## C$_{28}$H$_{22}$Cd$_3$O$_{20}$P$_4$ (P$\bar{1}$)
r²SCAN+rVV10 results
E$_{vac}$ − E$_{CBM}$ (monolayer): 2.52 eV
layer thickness between outermost atomic planes: 18.86 Å
interlayer spacing in the crystal: 18.37 Å
shortest interlayer contact: 1.55 Å

## SbS2 (C2/m)
r²SCAN+rVV10 results
E$_{vac}$ − E$_{CBM}$ (monolayer): 3.36 eV
layer thickness between outermost atomic planes: 2.41 Å
interlayer spacing in the crystal: 5.20 Å
shortest interlayer contact: 3.42 Å

## PtSe$_2$Cl$_2$ (C2/m)
r²SCAN+rVV10 results
E$_{vac}$ − E$_{CBM}$ (monolayer): 5.60 eV
layer thickness between outermost atomic planes: 4.36 Å
interlayer spacing in the crystal: 6.56 Å
shortest interlayer contact: 3.50 Å

## RhSbSe$_4$ (C2/m)
r²SCAN+rVV10 results
E$_{vac}$ − E$_{CBM}$ (monolayer): 4.96 eV
layer thickness between outermost atomic planes: 3.01 Å
layer strain upon isolation from the bulk: -0.3 %
interlayer spacing in the crystal: 5.86 Å
shortest interlayer contact: 3.68 Å